Simulation summary

| crystal | method | EPC constant λ | electron mean free path at room temperature [nm] | measured |
|---|---|---|---|---|
| bcc molybdenum | r2SCAN | 0.419 | 13.29 | electron–phonon coupling constant 0.41 (bcc, by McMillan's formula, Coulomb pseudopotential taken as 0.13) |